Q: What does ωB97M-V//ωB97X-D3(BJ) give for the gas-phase dissociative ionization e⁻ + ZnMe(OMe) → Zn(OMe)⁺ + CH3 + 2 e⁻ (remark: not checked against measurements)?
A: The thermochemical onset at 0 K is 11.66 eV.

Task: estimate the r²SCAN+rVV10 result for an unsupported 6-cation-layer HfO$_2$ (110) slab cleaved from the tetragonal P42/nmc phase (indexed on a 3.6 × 3.6 × 5.2 Å cell, with 3 H2O taken up on each face per 26 Å² cell) (remark: this method missed its lab check).
Answer: surface formation energy (mean of both faces, relative to the crystal and free H2O at 0 K) -0.64 J/m²